amorphous InGaZnO_x (In/Ga/Zn molar ratio 4/1/1), O atom (bonded to 1 In, 1 Ga and 1 Zn; 1.88 Å from the defect) at interstitial H (charge -1; as a hydroxyl; nearest metals Zn at 2.2 Å, In at 2.4 Å, In at 2.6 Å, Ga at 2.7 Å and Zn at 3.2 Å); DFT-r2SCAN (remark: not checked against measurements; a learned potential made the glass; the structure isn't a minimum in HSE06; metals trap two of the electrons, and in HSE06 such forms are almost never as stable as charge +1; includes a lasting rearrangement of the glass; without the cell's charged background, about 0.2 eV higher per unit of positive charge; with the core hole its sign may differ); initial-state O 1s core-level binding energy shift relative to the O average in the defect-free film 0.13 eV; initial-state O 1s core-level shift (CLS) from the same atom's binding energy in the pristine structure 0.14 eV
bixbyite In2O3, sulfur at the oxygen position, net spin 0 μB at charge +6 and 1 μB at charge +5; DFT-r2SCAN (remark: it has rearranged away from the named sites; the same atoms are lower as another defect; one charge is never the lowest (negative U); an unsure charge correction; one vibration describes it poorly; the host also self-traps holes; from an extrapolated curve; such barriers missed their lab check, and real ones can be far lower); classical hole capture barrier at charge +5 from the configuration coordinate diagram 0.93 eV; Marcus barrier for valence-band hole capture by the +5 charge state 0.40 eV
SrAg5 [P6/mmm]; DFT-r2SCAN (remark: not checked against measurements); PDOS_Sr-s(EF)/ΣPDOS(EF) 8 %; percentage Sr p character of the projected density of states at the Fermi level 2 %; PDOS_Sr-d(EF)/ΣPDOS(EF) 8 %; PDOS_Ag-s(EF)/ΣPDOS(EF) 46 %; percentage Ag p character of the projected density of states at the Fermi level 23 %; PDOS_Ag-d(EF)/ΣPDOS(EF) 12 %
CH3C overlayer on θ-CuAl2(001) with Al termination, 1.46 nm² cell; rev-vdW-DF2 (remark: the surface itself rearranges; lies above a mixture of thinner and denser layers in rev-vdW-DF2); work function of the adsorbate-covered surface at 4.1 per nm² 4.07 eV; mean Bader partial charge summed over each adsorbate, at 4.1 adsorbates per square nanometer -2.03 e; work function of the adsorbate-covered surface at 6.2 per nm² 4.13 eV; mean Bader partial charge summed over each adsorbate, at 6.2 adsorbates per square nanometer -1.99 e
gaseous GeH(NMe2)2, name: bis(dimethylamido)hydridogermanium; r2SCAN-D4//ωB97X-D3(BJ) (remark: not checked against measurements); vertical ionisation energy (VIE) 6.50 eV; adiabatic ionisation energy 5.96 eV; EA (vertical) 0.61 eV; adiabatic electron affinity 1.52 eV; vertical photodetachment energy of the anion 2.19 eV
Ce-alloyed polar Pca2₁ ZrO2 with Ce on 9.38% of cation sites, stress-free, one quasi-random Zr29Ce3O64 cell, single domain, axis 1 the long one and 3 along the polarization as counted from fluorite; DFT (LDA) (remark: not checked against measurements); piezoelectric strain constant d33 -4.3 pm/V; piezoelectric strain constant d31 0.3 pm/V; piezoelectric strain constant d32 -2.6 pm/V; piezoelectric strain constant d15 -1.1 pm/V; piezoelectric strain constant d24 10.0 pm/V; substrate-clamped piezoelectric response d33,f along c -5.20 pm/V
(Mg, Zr)-codoped w-GaN with Mg on 16.7% and Zr on 16.7% of cation sites, stress-free, one quasi-random Ga32Mg8Zr8N48 cell, lowest unconstrained path found for polarization reversal in 48 formula units; HSE06 on r2SCAN+rVV10 geometries (remark: not checked against measurements); activation barrier for ferroelectric switching 82.5 meV per formula unit
interfacial Ag in the Cu(111)/SiO2(0001) coincidence interface (crystalline SiO2, α-quartz structure, O-terminated), one solute atom per 0.66 nm², matched at 4:1 surface cells, rotated by 0°, SiO2 strained by 2.8% and 2.8%; DFT-PBEsol (remark: the same calculation in r2SCAN missed its lab check; an idealized interface, with no sites tried inside the SiO2; the conductor would break within itself first; the bare oxygen-rich face may have a lower form); solute-induced change in the work of separation per solute atom in the Rice-Wang model, solute on the Cu side after fracture (negative = embrittling) -0.57 eV
antipolar orthorhombic (Pbca) ZrO2 doped with 6.25 cat.% Gd, charge-compensated by oxygen vacancies on 1.56% of the O sites, stress-free, one quasi-random Zr30Gd2O63 cell; DFT (LDA) (remark: not checked against measurements); smallest pseudocubic lattice constant 5.006 angstrom; intermediate pseudo-cubic cell parameter 5.062 angstrom; longest pseudocubic axis 5.224 angstrom
hydroxyl-covered MgO(111) with a starting bridging OH coverage of 13.1 nm⁻², after HF adsorption to 4.4 nm⁻², removal of one surface atom as H2O(g), 0.92 nm² cell; r2SCAN+rVV10 (remark: not checked against measurements; a rebuilt layer, which a real surface needn't reach; an upper bound); minimum removal energy over the sites sampled, any ligands coming from the surface 0.87 eV
the gas-phase dissociative electron attachment e⁻ + Ge(CH2Ph)Cl3 → GeCl3 + CH2Ph⁻; ωB97M-V//ωB97X-D3(BJ) (remark: not checked against measurements); Eth (thermochemical, 0 K) 1.98 eV
neutral P atom interacting with a neutral Br atom in vacuum, lowest electronic state found, relative to the separate atoms; scalar-relativistic LDA (remark: not checked against measurements); interaction potential at an internuclear distance of 1.8 Å -2.013 eV; interaction potential at an internuclear distance of 2 Å -3.610 eV
gas-phase reaction [ZnH(OEt)]2 → 2 ZnH(OEt); ωB97M-V//PBE0-D3(BJ) (remark: not checked against measurements); dissociation enthalpy at 298 K 165.5 kJ mol⁻¹; Gibbs free energy of reaction at 298 K and 1 bar 111 kJ mol⁻¹; Gibbs free energy of reaction at 500 K and 1 bar 72 kJ mol⁻¹; Gibbs free energy of reaction at 700 K and 1 bar 35 kJ mol⁻¹
bare Mo(110) surface, ordered monolayer of the phosphonic acid C18H39O3P (R-PO(OH)2 → RPO3H* + ½ H2, R = octadecyl), 4.77 molecules per nm², 1 per cell; r2SCAN+rVV10 on rev-vdW-DF2 geometries (remark: this kind of calculation missed its lab check; such changes were mostly too negative); work function shift relative to the uncoated surface -2.81 eV
gas-phase reaction AlH(CH3)Br → Al(CH3)Br + H; ωB97M(2)//PBE0-D3(BJ) (remark: not checked against measurements); ΔH_rxn at 298 K 351.1 kJ mol⁻¹
surface reaction Ta(CH3)3Cl2(ads) + AlH3(ads) → Ta(CH3)3Cl(ads) + AlH3Cl(ads) on Al-terminated Al3Ta(110); harmonic transition-state theory on RPBE//rev-vdW-DF2 (remark: an adsorbed state has a lower form, perhaps behind a barrier; a lower path, on which other bonds change too, may exist); log10(kf/s⁻¹) at 200 °C, per site at unit coverages -3.3; log10(kf/s⁻¹) at 300 °C, per site at unit coverages -0.7; log10(kf/s⁻¹) at 400 °C, per site at unit coverages 1.2
aqueous Ge-O scission with H2O2 as the etching species (no O-O cleavage, GeH2(SiH3)-OH cluster for SiGe), 3 further explicit waters, etchant at 1 mol/L, associative path; r2SCAN-D4/SMD//B3LYP-D4 (remark: this method missed its lab check; the change with temperature is unreliable); per-bond log10 TST rate (rate in s⁻¹) for 1 M etchant at T = 80 °C 0.7
N on O's site in amorphous In-Zn oxide (In:Zn = 5:1), charge -1, as a nitride ion, with N bonded to Zn at 1.88 Å, Zn at 1.97 Å, In at 2.05 Å, In at 2.35 Å; DFT-r2SCAN (remark: a learned potential made the glass; in a larger cell the conduction band may take its electrons); highest harmonic vibrational frequency of the defect atoms (host fixed) 693 cm^-1; AIM charge q(N) of that atom -1.48 e
m-HfO2, carbon at the oxygen position paired with tungsten at the hafnium position, charge 0, at a 3-fold site of O, C1 symmetry; RPBE at r2SCAN's lattice; bond length r(C–W) in the defect centre 1.787 angstrom
gas-phase ion-pair formation e⁻ + GeMe3(NH2) → GeMe3⁺ + NH2⁻ + e⁻; r2SCAN-D4//ωB97X-D3(BJ) (remark: not checked against measurements); Eth (thermochemical, 0 K) 9.38 eV
CsCl-type TiRh; DFT-PBEsol (remark: the lattice has imaginary phonons at 295 K in one or more functionals); lattice parameter along the a axis 3.0711 angstrom [experiment: a = 3.126 Å (CsCl type, 1273 K, X-ray diffraction)]
gas-phase dissociation MeSO3H → CH2SO2OH + H, parent molecule: methanesulfonic acid; CCSD(T)//ωB97X-D3(BJ) (remark: not checked against measurements); bond cleavage energy at 0 K 4.45 eV
the reaction CH3CH2CH3* → CH3CH2CH2* + H* on Sc/Si-terminated ScSi(010) (axes c < a < b); harmonic transition-state theory on RPBE//rev-vdW-DF2 (remark: the program warned about an electronic state); log10 of the backward rate constant in site⁻¹ s⁻¹ at 300 °C and unit coverages 1.9; log10 of the reactive sticking coefficient at 300 °C -15.5
zinc-blende GeSi [F-43m], Ir on Ge's site; DFT-HSE06 (remark: not converged with the cell's size; unreliable, as a larger cell changes the relaxation energy greatly); mean phonon energy ħω for hole capture at q = -1 30 meV